Relaxed structures from a DFT study of these cases:
- tricarbonyl(trimethylenemethane)ruthenium adsorbed on a full inhibitor layer of 1-octanethiol (bound by OctSH → C8H17S* + ½ H2; 5.6 per nm²) on bare TiN(100)
- the reaction Ru(tmm)(CO)3 → Ru(tmm)(CO)2* + CO* (Ru(tmm)(CO)3 = tricarbonyl(trimethylenemethane)ruthenium) at a full inhibitor layer of 1-octanethiol (bound by OctSH → C8H17S* + ½ H2; 5.6 per nm²) on bare TiN(100)
- the reaction [C8H17S]* + Ru(tmm)(CO)3 → [C8H17S]Ru(tmm)(CO)2* + CO (Ru(tmm)(CO)3 = tricarbonyl(trimethylenemethane)ruthenium) at a full inhibitor layer of 1-octanethiol (bound by OctSH → C8H17S* + ½ H2; 5.6 per nm²) on bare TiN(100)
- tricarbonyl(trimethylenemethane)ruthenium adsorbed on a full inhibitor layer of 1-octanethiol (bound by OctSH → C8H17S* + ½ H2; 5.6 per nm²), less one molecule per cell, on bare TiN(100)
- the reaction Ru(tmm)(CO)3 → Ru(tmm)(CO)2* + CO* (Ru(tmm)(CO)3 = tricarbonyl(trimethylenemethane)ruthenium) at a full inhibitor layer of 1-octanethiol (bound by OctSH → C8H17S* + ½ H2; 5.6 per nm²), less one molecule per cell, on bare TiN(100)
- the reaction [C8H17S]* + Ru(tmm)(CO)3 → [C8H17S]Ru(tmm)(CO)2* + CO (Ru(tmm)(CO)3 = tricarbonyl(trimethylenemethane)ruthenium) at a full inhibitor layer of 1-octanethiol (bound by OctSH → C8H17S* + ½ H2; 5.6 per nm²), less one molecule per cell, on bare TiN(100)

They can include metastable forms and reference structures, such as a clean host or a free molecule. Learned potentials proposed many of the starting structures, and made any amorphous part.

A slab (C87H176N80O3RuS10Ti80), relaxed in r2SCAN+rVV10 with the first 80 atoms held:
437
Lattice="13.3585 0 0 0 13.3585 0 0 0 37.5" pbc="T T F"
N 0 0 6
N 6.679 0 6
Ti 4.676 0.668 6
Ti 11.355 0.668 6
N 2.672 1.336 6
N 9.351 1.336 6
Ti 0.668 2.004 6
Ti 7.347 2.004 6
N 5.343 2.672 6
N 12.023 2.672 6
Ti 3.34 3.34 6
Ti 10.019 3.34 6
N 1.336 4.008 6
N 8.015 4.008 6
Ti 6.011 4.676 6
Ti 12.691 4.676 6
N 4.008 5.343 6
N 10.687 5.343 6
Ti 2.004 6.011 6
Ti 8.683 6.011 6
N 0 6.679 6
N 6.679 6.679 6
Ti 4.676 7.347 6
Ti 11.355 7.347 6
N 2.672 8.015 6
N 9.351 8.015 6
Ti 0.668 8.683 6
Ti 7.347 8.683 6
N 5.343 9.351 6
N 12.023 9.351 6
Ti 3.34 10.019 6
Ti 10.019 10.019 6
N 1.336 10.687 6
N 8.015 10.687 6
Ti 6.011 11.355 6
Ti 12.691 11.355 6
N 4.008 12.023 6
N 10.687 12.023 6
Ti 2.004 12.691 6
Ti 8.683 12.691 6
Ti 0 0 8.112
Ti 6.679 0 8.112
N 4.676 0.668 8.112
N 11.355 0.668 8.112
Ti 2.672 1.336 8.112
Ti 9.351 1.336 8.112
N 0.668 2.004 8.112
N 7.347 2.004 8.112
Ti 5.343 2.672 8.112
Ti 12.023 2.672 8.112
N 3.34 3.34 8.112
N 10.019 3.34 8.112
Ti 1.336 4.008 8.112
Ti 8.015 4.008 8.112
N 6.011 4.676 8.112
N 12.691 4.676 8.112
Ti 4.008 5.343 8.112
Ti 10.687 5.343 8.112
N 2.004 6.011 8.112
N 8.683 6.011 8.112
Ti 0 6.679 8.112
Ti 6.679 6.679 8.112
N 4.676 7.347 8.112
N 11.355 7.347 8.112
Ti 2.672 8.015 8.112
Ti 9.351 8.015 8.112
N 0.668 8.683 8.112
N 7.347 8.683 8.112
Ti 5.343 9.351 8.112
Ti 12.023 9.351 8.112
N 3.34 10.019 8.112
N 10.019 10.019 8.112
Ti 1.336 10.687 8.112
Ti 8.015 10.687 8.112
N 6.011 11.355 8.112
N 12.691 11.355 8.112
Ti 4.008 12.023 8.112
Ti 10.687 12.023 8.112
N 2.004 12.691 8.112
N 8.683 12.691 8.112
Ti 4.661 0.661 10.236
Ti 11.366 0.675 10.224
Ti 0.653 1.997 10.236
Ti 7.359 2.01 10.225
Ti 3.351 3.345 10.223
Ti 10.005 3.334 10.237
Ti 5.997 4.669 10.236
Ti 12.701 4.682 10.224
Ti 1.989 6.005 10.236
Ti 8.695 6.018 10.225
Ti 11.34 7.341 10.237
Ti 4.687 7.353 10.224
Ti 0.679 8.689 10.223
Ti 7.333 8.677 10.236
Ti 3.325 10.012 10.236
Ti 10.03 10.026 10.224
Ti 12.676 11.349 10.236
Ti 6.024 11.361 10.224
Ti 2.015 12.697 10.223
Ti 8.669 12.685 10.236
N 6.673 0.009 10.269
N 2.665 1.345 10.269
N 9.355 1.327 10.267
N 5.347 2.662 10.266
N 12.016 2.681 10.27
N 1.339 3.998 10.266
N 8.009 4.017 10.27
N 10.69 5.334 10.267
N 4.001 5.352 10.269
N 6.683 6.67 10.267
N 13.352 6.689 10.269
N 2.675 8.005 10.266
N 9.345 8.025 10.27
N 12.026 9.342 10.266
N 5.337 9.36 10.269
N 1.329 10.696 10.269
N 8.019 10.678 10.267
N 4.011 12.013 10.266
N 10.68 12.033 10.27
N 0.003 13.349 10.266
N 4.607 0.632 12.291
N 11.414 0.698 12.257
N 0.601 1.969 12.293
N 7.407 2.034 12.259
N 9.953 3.306 12.296
N 3.4 3.369 12.256
N 5.944 4.64 12.293
N 12.75 4.705 12.256
N 1.936 5.976 12.292
N 8.743 6.042 12.259
N 11.289 7.314 12.296
N 4.736 7.376 12.257
N 7.281 8.648 12.295
N 0.727 8.712 12.255
N 3.271 9.983 12.291
N 10.079 10.05 12.257
N 12.624 11.321 12.294
N 6.072 11.384 12.258
N 2.064 12.72 12.255
N 8.617 12.657 12.296
Ti 6.672 0.024 12.371
Ti 9.364 1.318 12.376
Ti 2.662 1.36 12.37
Ti 5.357 2.651 12.373
Ti 12.013 2.698 12.371
Ti 1.349 3.988 12.373
Ti 8.007 4.032 12.372
Ti 10.7 5.326 12.376
Ti 3.999 5.367 12.37
Ti 6.692 6.66 12.374
Ti 13.349 6.705 12.371
Ti 2.685 7.995 12.372
Ti 9.343 8.041 12.371
Ti 12.036 9.333 12.375
Ti 5.335 9.374 12.371
Ti 1.326 10.711 12.37
Ti 8.028 10.669 12.375
Ti 4.021 12.002 12.372
Ti 10.678 12.049 12.371
Ti 0.013 13.34 12.374
S 10.241 0.171 14.518
S 6.223 1.475 14.51
S 2.223 2.825 14.509
S 11.578 4.181 14.517
S 7.56 5.493 14.512
S 3.556 6.825 14.508
S 12.915 8.184 14.513
S 8.902 9.514 14.514
S 4.89 10.826 14.508
S 0.891 12.184 14.51
H 4.269 0.197 15.136
H 5.605 4.218 15.14
H 2.933 9.555 15.141
H 0.264 1.569 15.164
H 9.626 2.929 15.196
H 1.596 5.563 15.151
H 10.962 6.93 15.191
H 6.948 8.248 15.161
H 12.293 10.929 15.176
H 8.289 12.271 15.185
C 4.951 0.873 15.663
C 0.955 2.247 15.678
C 10.316 3.615 15.7
C 6.289 4.893 15.667
C 2.285 6.239 15.67
C 11.652 7.617 15.695
C 7.635 8.926 15.68
C 3.618 10.231 15.665
C 12.984 11.611 15.685
C 8.978 12.954 15.695
H 8.401 0.473 15.996
H 4.369 1.743 15.973
H 0.381 3.126 15.98
H 9.74 4.496 15.993
H 5.707 5.764 15.978
H 1.71 7.116 15.975
H 11.076 8.498 15.987
H 7.056 9.8 15.987
H 3.039 11.104 15.973
H 12.409 12.491 15.984
H 2.105 0.658 16.548
H 7.461 3.311 16.52
H 3.434 4.647 16.535
H 8.813 7.35 16.536
H 4.776 8.641 16.523
H 6.117 12.645 16.518
H 11.482 2.046 16.584
H 12.81 6.044 16.582
H 0.78 10.029 16.562
H 10.154 11.383 16.564
C 5.589 0.183 16.859
C 1.597 1.57 16.879
C 10.962 2.953 16.907
C 6.926 4.203 16.862
C 2.924 5.556 16.869
C 12.299 6.958 16.903
C 8.277 8.242 16.876
C 4.258 9.544 16.862
C 0.271 10.942 16.888
C 9.624 12.282 16.896
H 6.345 0.85 17.291
H 2.371 2.232 17.287
H 11.726 3.627 17.316
H 7.676 4.873 17.301
H 3.696 6.217 17.283
H 13.07 7.628 17.303
H 9.027 8.915 17.311
H 5.022 10.208 17.284
H 1.044 11.608 17.292
H 10.38 12.957 17.318
H 5.173 3.128 17.517
H 6.527 7.167 17.534
H 3.834 12.48 17.532
H 13.194 0.55 17.597
H 9.208 1.916 17.615
H 1.16 4.533 17.576
H 10.544 5.935 17.631
H 2.498 8.503 17.554
H 11.873 9.92 17.615
H 7.874 11.222 17.578
C 5.914 3.821 17.936
C 4.581 13.172 17.941
C 0.599 1.24 17.981
C 9.96 2.614 18.005
C 1.922 5.219 17.967
C 11.302 6.634 18.009
C 7.268 7.86 17.952
C 3.254 9.191 17.953
C 12.633 10.615 17.994
C 8.62 11.918 17.984
H 4.028 0.711 18.24
H 5.354 4.713 18.239
H 0.063 2.152 18.269
H 9.412 3.52 18.289
H 1.387 6.129 18.26
H 10.759 7.546 18.286
H 6.708 8.752 18.256
H 2.711 10.095 18.25
H 12.093 11.527 18.277
H 8.065 12.815 18.28
H 7.114 2.294 18.87
H 3.097 3.681 18.912
H 8.477 6.338 18.88
H 4.437 7.656 18.891
H 9.832 10.404 18.921
H 5.774 11.643 18.88
H 1.779 13.07 18.934
H 11.163 1.106 18.961
H 12.494 5.127 18.977
H 0.462 9.098 18.955
C 1.26 0.636 19.213
C 10.617 2.015 19.242
C 6.563 3.195 19.163
C 2.58 4.606 19.195
C 11.964 6.047 19.249
C 7.918 7.233 19.178
C 3.912 8.574 19.18
C 13.299 10.023 19.229
C 9.275 11.302 19.214
C 5.235 12.553 19.169
H 4.689 9.258 19.548
H 2.04 1.322 19.57
H 11.375 2.715 19.62
H 7.316 3.889 19.56
H 3.363 5.287 19.557
H 12.735 6.743 19.606
H 8.664 7.93 19.583
H 0.72 10.714 19.579
H 10.023 12.003 19.61
H 5.999 13.244 19.551
H 4.816 2.158 19.877
H 6.175 6.179 19.87
H 2.16 7.586 19.95
H 7.535 10.253 19.92
H 3.487 11.54 19.915
H 8.877 0.988 19.981
H 0.826 3.633 19.976
H 10.222 5.054 20.027
H 11.561 9.04 20.034
H 12.871 13.016 20
C 5.573 2.852 20.267
C 1.608 4.318 20.331
C 6.926 6.872 20.273
C 2.94 8.272 20.311
C 8.287 10.948 20.317
C 4.254 12.232 20.288
C 0.289 0.35 20.35
C 9.635 1.689 20.359
C 10.991 5.754 20.383
C 12.335 9.742 20.373
H 13.124 1.275 20.619
H 9.088 2.598 20.638
H 5.027 3.759 20.553
H 1.092 5.245 20.607
H 6.374 7.771 20.569
H 2.419 9.194 20.593
H 11.806 10.666 20.636
H 7.736 11.849 20.61
H 3.719 13.147 20.57
H 10.457 6.674 20.652
H 6.747 1.323 21.228
H 8.115 5.342 21.217
H 10.836 0.182 21.315
H 2.772 2.786 21.295
H 4.104 6.734 21.266
H 9.482 9.424 21.259
H 5.426 10.704 21.251
H 1.465 12.194 21.325
H 12.19 4.254 21.351
H 0.157 8.237 21.356
C 6.22 2.245 21.504
C 7.57 6.25 21.505
C 3.605 7.671 21.541
C 8.938 10.332 21.548
C 4.913 11.634 21.523
C 10.294 1.093 21.596
C 2.272 3.724 21.565
C 11.659 5.174 21.622
C 13.017 9.179 21.612
C 0.957 13.129 21.589
H 1.746 0.455 21.928
H 6.993 2.929 21.879
H 3.068 4.399 21.907
H 8.326 6.938 21.904
H 4.402 8.345 21.884
H 0.458 9.865 21.925
H 9.696 11.022 21.941
H 5.698 12.315 21.878
H 11.055 1.791 21.972
H 12.429 5.872 21.979
H 4.441 1.289 22.231
H 5.804 5.239 22.19
H 7.174 9.325 22.241
H 8.541 0.091 22.322
H 1.832 6.758 22.334
H 3.14 10.699 22.291
H 0.502 2.806 22.356
H 9.913 4.189 22.389
H 12.554 12.197 22.381
H 11.269 8.268 22.466
C 5.227 1.95 22.619
C 6.566 5.914 22.599
C 7.942 9.995 22.649
C 9.309 0.771 22.712
C 1.301 3.47 22.709
C 2.637 7.414 22.688
C 3.935 11.361 22.658
C 13.344 12.872 22.733
C 10.686 4.876 22.755
C 12.07 8.948 22.781
H 4.722 2.88 22.901
H 6.035 6.827 22.887
H 7.415 10.908 22.946
H 3.44 12.298 22.935
H 12.842 0.451 22.995
H 8.78 1.685 23.003
H 0.811 4.412 22.978
H 10.163 5.797 23.036
H 2.153 8.357 22.964
H 11.576 9.893 23.035
H 6.356 0.38 23.609
H 7.732 4.367 23.586
H 9.091 8.422 23.613
H 2.426 1.909 23.716
H 11.863 3.339 23.741
H 3.758 5.841 23.683
H 5.068 9.797 23.651
H 1.127 11.329 23.747
H 10.469 12.574 23.687
C 7.193 5.285 23.834
H 13.204 7.409 23.809
C 9.959 0.149 23.94
C 5.858 1.323 23.853
C 1.95 2.865 23.946
C 3.288 6.8 23.919
C 8.577 9.351 23.873
C 4.58 10.745 23.891
C 11.354 4.276 23.985
C 12.758 8.385 24.017
C 0.64 12.281 23.973
H 6.61 1.984 24.288
H 2.722 3.527 24.349
H 7.909 5.97 24.295
H 4.065 7.454 24.324
H 9.317 10.015 24.329
H 5.34 11.408 24.311
H 10.702 0.823 24.375
H 12.1 4.959 24.4
H 0.201 9.046 24.355
H 1.403 12.953 24.374
H 5.11 1.116 24.622
H 6.435 5.037 24.581
H 7.828 9.115 24.633
H 1.215 2.692 24.735
H 2.555 6.626 24.711
H 3.84 10.55 24.671
H 9.219 13.289 24.712
H 10.626 4.062 24.77
H 12.054 8.261 24.84
H 13.265 12.101 24.762
O 10.09 6.9 25.818
O 8.521 2.56 25.934
C 9.558 6.179 26.529
C 8.57 3.49 26.6
O 5.866 6.058 27.341
C 6.928 5.656 27.483
Ru 8.702 4.999 27.764
H 11.394 4.997 28.72
H 10.749 3.277 28.766
C 10.546 4.337 28.853
H 9.987 6.863 29.507
H 8.476 2.835 29.617
C 9.17 6.163 29.623
C 8.322 3.905 29.685
C 9.465 4.765 29.686
H 8.294 6.534 30.14
H 7.428 4.227 30.203

A slab (C87H176N80O3RuS10Ti80), relaxed in r2SCAN+rVV10 with the first 80 atoms held:
437
Lattice="13.3585 0 0 0 13.3585 0 0 0 37.5" pbc="T T F"
N 0 0 6
N 6.679 0 6
Ti 4.676 0.668 6
Ti 11.355 0.668 6
N 2.672 1.336 6
N 9.351 1.336 6
Ti 0.668 2.004 6
Ti 7.347 2.004 6
N 5.343 2.672 6
N 12.023 2.672 6
Ti 3.34 3.34 6
Ti 10.019 3.34 6
N 1.336 4.008 6
N 8.015 4.008 6
Ti 6.011 4.676 6
Ti 12.691 4.676 6
N 4.008 5.343 6
N 10.687 5.343 6
Ti 2.004 6.011 6
Ti 8.683 6.011 6
N 0 6.679 6
N 6.679 6.679 6
Ti 4.676 7.347 6
Ti 11.355 7.347 6
N 2.672 8.015 6
N 9.351 8.015 6
Ti 0.668 8.683 6
Ti 7.347 8.683 6
N 5.343 9.351 6
N 12.023 9.351 6
Ti 3.34 10.019 6
Ti 10.019 10.019 6
N 1.336 10.687 6
N 8.015 10.687 6
Ti 6.011 11.355 6
Ti 12.691 11.355 6
N 4.008 12.023 6
N 10.687 12.023 6
Ti 2.004 12.691 6
Ti 8.683 12.691 6
Ti 0 0 8.112
Ti 6.679 0 8.112
N 4.676 0.668 8.112
N 11.355 0.668 8.112
Ti 2.672 1.336 8.112
Ti 9.351 1.336 8.112
N 0.668 2.004 8.112
N 7.347 2.004 8.112
Ti 5.343 2.672 8.112
Ti 12.023 2.672 8.112
N 3.34 3.34 8.112
N 10.019 3.34 8.112
Ti 1.336 4.008 8.112
Ti 8.015 4.008 8.112
N 6.011 4.676 8.112
N 12.691 4.676 8.112
Ti 4.008 5.343 8.112
Ti 10.687 5.343 8.112
N 2.004 6.011 8.112
N 8.683 6.011 8.112
Ti 0 6.679 8.112
Ti 6.679 6.679 8.112
N 4.676 7.347 8.112
N 11.355 7.347 8.112
Ti 2.672 8.015 8.112
Ti 9.351 8.015 8.112
N 0.668 8.683 8.112
N 7.347 8.683 8.112
Ti 5.343 9.351 8.112
Ti 12.023 9.351 8.112
N 3.34 10.019 8.112
N 10.019 10.019 8.112
Ti 1.336 10.687 8.112
Ti 8.015 10.687 8.112
N 6.011 11.355 8.112
N 12.691 11.355 8.112
Ti 4.008 12.023 8.112
Ti 10.687 12.023 8.112
N 2.004 12.691 8.112
N 8.683 12.691 8.112
Ti 4.662 0.661 10.235
Ti 11.365 0.674 10.224
Ti 0.654 1.998 10.236
Ti 7.359 2.01 10.225
Ti 3.351 3.345 10.224
Ti 10.005 3.334 10.237
Ti 5.998 4.669 10.236
Ti 12.701 4.682 10.224
Ti 1.99 6.005 10.236
Ti 8.694 6.017 10.225
Ti 11.341 7.341 10.236
Ti 4.687 7.353 10.224
Ti 0.679 8.689 10.223
Ti 7.334 8.677 10.236
Ti 3.326 10.012 10.235
Ti 10.03 10.026 10.224
Ti 12.677 11.349 10.236
Ti 6.023 11.361 10.224
Ti 2.015 12.696 10.223
Ti 8.67 12.685 10.236
N 6.673 0.009 10.269
N 2.665 1.345 10.269
N 9.354 1.327 10.267
N 5.347 2.662 10.267
N 12.016 2.681 10.27
N 1.339 3.998 10.266
N 8.009 4.017 10.27
N 10.69 5.335 10.267
N 4.001 5.352 10.269
N 6.683 6.67 10.267
N 13.352 6.688 10.269
N 2.675 8.005 10.266
N 9.345 8.024 10.27
N 12.026 9.342 10.266
N 5.337 9.36 10.269
N 1.329 10.696 10.269
N 8.019 10.678 10.267
N 4.011 12.013 10.266
N 10.681 12.032 10.27
N 0.003 13.349 10.266
N 4.608 0.632 12.291
N 11.413 0.697 12.257
N 0.601 1.969 12.293
N 7.406 2.034 12.26
N 9.954 3.306 12.296
N 3.399 3.368 12.257
N 5.945 4.64 12.293
N 12.749 4.704 12.257
N 1.936 5.976 12.291
N 8.742 6.042 12.259
N 11.289 7.314 12.295
N 4.735 7.376 12.258
N 7.282 8.649 12.295
N 0.727 8.712 12.256
N 3.272 9.983 12.29
N 10.079 10.049 12.256
N 12.624 11.321 12.294
N 6.071 11.384 12.258
N 2.063 12.719 12.256
N 8.618 12.657 12.295
Ti 6.67 0.025 12.373
Ti 9.364 1.317 12.378
Ti 2.661 1.36 12.372
Ti 5.357 2.65 12.375
Ti 12.012 2.698 12.373
Ti 1.349 3.986 12.375
Ti 8.006 4.034 12.373
Ti 10.7 5.325 12.378
Ti 3.998 5.367 12.372
Ti 6.692 6.659 12.376
Ti 13.348 6.705 12.372
Ti 2.685 7.994 12.374
Ti 9.341 8.042 12.372
Ti 12.036 9.332 12.376
Ti 5.334 9.374 12.372
Ti 1.325 10.712 12.371
Ti 8.028 10.668 12.376
Ti 4.021 12.001 12.373
Ti 10.677 12.05 12.373
Ti 0.013 13.339 12.375
S 10.241 0.171 14.52
S 6.222 1.474 14.513
S 2.222 2.822 14.511
S 11.578 4.18 14.518
S 7.56 5.496 14.516
S 3.554 6.822 14.51
S 12.914 8.181 14.514
S 8.905 9.521 14.512
S 4.888 10.825 14.508
S 0.89 12.182 14.51
H 4.269 0.192 15.137
H 5.605 4.222 15.145
H 2.933 9.551 15.14
H 0.264 1.563 15.165
H 9.627 2.926 15.198
H 1.595 5.557 15.152
H 10.962 6.926 15.192
H 6.951 8.26 15.167
H 12.293 10.926 15.175
H 8.292 12.271 15.196
C 4.95 0.868 15.666
C 0.954 2.241 15.68
C 10.316 3.614 15.701
C 6.288 4.898 15.672
C 2.283 6.234 15.672
C 11.652 7.613 15.696
C 7.64 8.939 15.682
C 3.617 10.228 15.664
C 12.983 11.608 15.685
C 8.981 12.957 15.702
H 8.403 0.477 15.999
H 4.366 1.738 15.976
H 0.379 3.12 15.982
H 9.739 4.494 15.993
H 5.707 5.768 15.982
H 1.706 7.11 15.976
H 11.076 8.494 15.989
H 7.062 9.815 15.987
H 3.037 11.1 15.972
H 12.409 12.487 15.984
H 7.465 3.318 16.524
H 3.434 4.644 16.538
H 8.819 7.366 16.541
H 4.779 8.641 16.521
H 6.121 12.643 16.519
H 2.105 0.653 16.55
H 11.482 2.046 16.589
H 12.811 6.04 16.582
H 0.782 10.026 16.558
H 10.156 11.39 16.577
C 5.588 0.178 16.861
C 1.596 1.564 16.881
C 10.963 2.955 16.91
C 6.925 4.206 16.867
C 2.922 5.551 16.872
C 12.299 6.953 16.904
C 8.283 8.259 16.879
C 4.258 9.541 16.86
C 0.271 10.937 16.887
C 9.629 12.291 16.906
H 6.341 0.847 17.296
H 2.368 2.227 17.291
H 11.728 3.629 17.316
H 7.67 4.879 17.311
H 3.691 6.214 17.288
H 13.07 7.623 17.304
H 9.033 8.934 17.312
H 5.02 10.207 17.283
H 1.043 11.603 17.292
H 10.386 12.967 17.322
H 5.173 3.123 17.51
H 6.533 7.185 17.537
H 2.501 8.494 17.55
H 3.836 12.466 17.528
H 13.192 0.541 17.595
H 9.211 1.919 17.624
H 1.157 4.524 17.574
H 10.546 5.928 17.632
H 11.875 9.91 17.611
H 7.88 11.236 17.599
C 5.91 3.816 17.935
C 4.58 13.161 17.94
C 0.595 1.231 17.981
C 9.962 2.62 18.01
C 1.918 5.211 17.967
C 11.302 6.629 18.01
C 7.274 7.88 17.955
C 3.255 9.184 17.95
C 12.634 10.606 17.992
C 8.627 11.934 17.999
H 4.022 0.697 18.24
H 5.346 4.704 18.24
H 2.709 10.086 18.248
H 0.058 2.142 18.269
H 9.412 3.527 18.289
H 1.38 6.12 18.259
H 10.758 7.54 18.286
H 6.713 8.771 18.258
H 12.092 11.516 18.276
H 8.072 12.834 18.291
H 7.116 2.291 18.866
H 3.094 3.675 18.914
H 8.491 6.364 18.881
H 4.444 7.652 18.887
H 0.468 9.091 18.949
H 9.843 10.427 18.94
H 5.776 11.634 18.879
H 1.776 13.062 18.935
H 11.162 1.116 18.976
H 12.495 5.123 18.981
C 1.254 0.626 19.214
C 10.62 2.029 19.25
C 6.556 3.186 19.162
C 2.574 4.598 19.197
C 7.924 7.253 19.181
C 3.915 8.567 19.176
C 13.301 10.013 19.225
C 9.284 11.325 19.231
C 5.233 12.542 19.168
C 11.964 6.043 19.251
H 4.688 9.254 19.547
H 2.033 1.313 19.575
H 11.382 2.73 19.62
H 7.302 3.883 19.568
H 3.354 5.281 19.562
H 12.735 6.741 19.608
H 8.662 7.954 19.593
H 0.719 10.706 19.578
H 10.032 12.028 19.623
H 5.995 13.234 19.552
H 4.814 2.13 19.86
H 6.183 6.183 19.853
H 2.166 7.571 19.942
H 7.548 10.273 19.941
H 3.488 11.521 19.91
H 8.881 1.012 20.005
H 0.819 3.621 19.972
H 10.225 5.046 20.029
H 11.567 9.019 20.025
H 12.864 13.003 19.995
C 0.281 0.338 20.348
C 5.563 2.828 20.258
C 1.599 4.307 20.33
C 6.928 6.876 20.268
C 2.942 8.259 20.305
C 8.299 10.971 20.336
C 4.252 12.216 20.285
C 9.64 1.717 20.372
C 10.99 5.751 20.384
C 12.337 9.724 20.367
H 5.008 3.728 20.546
H 13.115 1.262 20.618
H 9.094 2.63 20.64
H 1.08 5.232 20.606
H 10.451 6.67 20.646
H 6.369 7.769 20.57
H 2.417 9.178 20.589
H 11.804 10.645 20.633
H 7.745 11.871 20.629
H 3.713 13.128 20.567
H 6.738 1.298 21.219
H 8.135 5.353 21.194
H 5.43 10.692 21.249
H 2.764 2.776 21.295
H 4.113 6.725 21.26
H 0.172 8.225 21.344
H 9.511 9.46 21.275
H 1.456 12.179 21.322
H 10.834 0.219 21.351
H 12.187 4.261 21.369
C 6.211 2.22 21.494
C 7.571 6.245 21.494
C 3.609 7.658 21.536
C 4.91 11.619 21.522
C 10.298 1.138 21.617
C 2.261 3.712 21.565
C 11.654 5.182 21.63
C 13.021 9.16 21.604
C 8.952 10.357 21.567
C 0.946 13.113 21.587
H 1.733 0.439 21.931
H 6.984 2.904 21.867
H 3.054 4.389 21.911
H 8.31 6.939 21.914
H 4.401 8.336 21.883
H 0.452 9.853 21.925
H 5.689 12.304 21.881
H 11.064 1.837 21.981
H 12.421 5.884 21.986
H 9.696 11.056 21.971
H 5.811 5.197 22.134
H 4.436 1.261 22.228
H 7.198 9.319 22.24
H 1.84 6.732 22.323
H 3.14 10.671 22.28
H 8.541 0.156 22.361
H 0.492 2.787 22.35
H 9.906 4.199 22.39
H 11.283 8.22 22.444
H 12.542 12.176 22.373
C 5.22 1.926 22.612
C 6.563 5.868 22.569
C 9.312 0.84 22.738
C 1.288 3.453 22.707
C 2.639 7.394 22.68
C 7.954 9.995 22.66
C 3.929 11.337 22.652
C 13.331 12.851 22.728
C 10.672 4.892 22.758
C 12.072 8.91 22.768
H 4.714 2.856 22.891
H 6.019 6.765 22.882
H 3.427 12.27 22.929
H 12.827 0.429 22.992
H 8.786 1.763 23.011
H 0.795 4.392 22.977
H 10.142 5.814 23.023
H 2.148 8.333 22.954
H 11.563 9.846 23.024
H 7.413 10.897 22.963
H 7.753 4.313 23.514
H 6.355 0.363 23.607
H 9.119 8.428 23.614
H 5.073 9.781 23.646
H 2.421 1.895 23.71
H 3.771 5.831 23.679
H 1.119 11.31 23.739
H 10.462 12.659 23.748
C 5.856 1.306 23.848
H 11.845 3.373 23.775
C 7.188 5.208 23.788
H 13.231 7.386 23.79
C 1.938 2.848 23.943
C 3.291 6.784 23.913
C 8.59 9.346 23.881
C 4.572 10.723 23.887
C 9.956 0.241 23.98
C 11.326 4.308 24.003
C 12.762 8.35 24.004
C 0.626 12.258 23.968
H 6.607 1.97 24.279
H 2.705 3.513 24.35
H 7.88 5.89 24.289
H 4.06 7.445 24.322
H 5.323 11.393 24.314
H 10.701 0.921 24.403
H 12.059 5.001 24.425
H 0.189 9.026 24.353
H 9.318 10.014 24.351
H 1.386 12.932 24.373
H 6.425 4.91 24.512
H 5.109 1.1 24.619
H 7.839 9.091 24.633
H 1.203 2.666 24.73
H 2.557 6.603 24.702
H 3.83 10.517 24.661
H 9.213 0.043 24.755
H 10.585 4.094 24.777
H 12.055 8.204 24.821
H 13.25 12.072 24.755
O 10.097 6.972 25.945
O 8.364 2.736 26.094
C 9.43 6.331 26.618
C 8.336 3.705 26.702
O 5.657 6.431 26.851
C 6.663 5.994 27.177
Ru 8.334 5.284 27.781
H 10.099 3.567 29.226
C 9.937 4.637 29.206
H 10.826 5.253 29.174
C 8.542 6.564 29.607
H 9.401 7.223 29.584
H 7.697 3.273 29.707
C 7.588 4.35 29.677
C 8.755 5.165 29.814
H 7.611 7.005 29.942
H 6.636 4.742 30.012
